Simulation summary

A free-standing 2.35 nm thick (0001) film of Ru (P63/mmc) (11 atomic layers, 300 K, current along [11-20], by projection on atomic spheres) was studied in r2SCAN, where its fraction of the ballistic conductance carried by layer 1 from the top equals 11.7 %, its fraction of the ballistic conductance carried by layer 2 from the top equals 8.1 %, its fraction of the ballistic conductance carried by layer 3 from the top equals 8.5 %, its fraction of the ballistic conductance carried by layer 4 from the top equals 8.5 %, its fraction of the ballistic conductance carried by layer 5 from the top equals 9.1 % and its fraction of the ballistic conductance carried by layer 6 from the top equals 8.2 %. An isolated 0.91 nm thick (010) slab of orthorhombic titanium monosilicide (Pnma) (5-layer slab at 300 K, current in the [001] direction, from site projections within atomic spheres) was studied in r2SCAN (remark: very sensitive to the Fermi level), where its fraction of the ballistic conductance carried by layer 1 from the top (Ti/Si) equals 31.1 %, its fraction of the ballistic conductance carried by layer 2 from the top (Ti/Si) equals 12.2 % and its fraction of the ballistic conductance carried by layer 3 from the top (Ti/Si) equals 13.2 %. An unsupported nanowire of diameter 1.35 nm with its axis along [100], made of tetragonal copper dialuminide (I4/mcm) (60-atom Al$_{40}$Cu$_{20}$ repeat unit, axial transport at 300 K, atomic-sphere projection) was studied in r2SCAN (remark: partly reconstructed from the ideal cut; the k-mesh may miscount a channel), where its fraction of the ballistic conductance carried by undercoordinated atoms equals 55.0 %. An isolated 1.86 nm thick (111) slab of cubic copper (Fm$\bar{3}$m) (9 layers of atoms, upper face decorated with ordered nitrogen adatoms (9 nm⁻²), J ∥ [10$\bar{1}$], T = 300 K, decomposed by projected weight in spheres around the atoms) was studied in r2SCAN (remark: the adsorbed layer is unstable against desorbing as molecules), where its fraction of the ballistic conductance carried by layer 6 from the top equals 10.7 %, its fraction of the ballistic conductance carried by layer 7 from the top equals 10.8 %, its fraction of the ballistic conductance carried by layer 8 from the top equals 10.6 % and its fraction of the ballistic conductance carried by layer 9 from the top equals 10.6 %.